According to PET-MAD-S 1.6 (machine-learned potential), the Ti3TaRu4(110) surface in P4/mmm (film thickness 10.9 Å) has a surface energy σ of 2.62 J/m2. According to PBEsol+D3, the MgCu2GeSe4(100) surface in I-42m (film thickness 14.3 Å) (remark: doubtful: it includes the strain energy of another functional's geometry) has a surface energy σ of 1.12 J/m2. At the LDA level, the GaMoO4F(001) surface in P4/nmm (film thickness 8.0 Å) (remark: doubtful: it includes the strain energy of another functional's geometry) shows a surface energy σ of 0.42 J/m2. According to r2SCAN+SOC, the BaMgAg(100) surface in I4/mmm (film thickness 4.7 Å) has a surface energy σ of 0.53 J/m2. According to r²SCAN, the BaAg2HfSe4(001) surface in I222 (film thickness 12.7 Å) has a surface energy σ of 0.25 J/m2. According to HISS+SOC, the (110) surface of Ba2CaWO6 (barium calcium tungsten oxide) in Fm-3m (film thickness 11.8 Å) (remark: doubtful: it includes the strain energy of another functional's geometry) has a surface energy σ of 1.04 J/m2. According to PET-OMAD-S+D3(BJ) (machine-learned potential), the (110) surface of ZnCN2 (zinc carbodiimide) in I-42d (film thickness 12.4 Å) has a surface energy σ of 0.50 J/m2. At the LDA level, the ZrNi5Al4(110) surface in P4/mmm (film thickness 4.1 Å) (remark: doubtful: it includes the strain energy of another functional's geometry) shows a surface energy σ of 2.05 J/m2. At the r2SCAN+SOC level, the (001) surface of HgP2 in P43212 (4.9 Å film) (remark: doubtful: it includes the strain energy of another functional's geometry) shows a surface energy σ of 0.41 J/m2. At the SOGGA level, the LaPd2Au(001) surface in Pmma (film thickness 20.5 Å) (remark: doubtful: it includes the strain energy of another functional's geometry) shows a surface energy σ of 1.13 J/m2. According to SevenNet-l3i5 (machine-learned potential), the (0001) surface of NbCo2Ni in R-3m (18.5 Å film) has a surface energy σ of 1.86 J/m2. At the MACE-MPA-0 (machine-learned potential) level, the (11-20) surface of BaMgPdAl in R3m (4.5 Å film) shows a surface energy σ of 0.67 J/m2.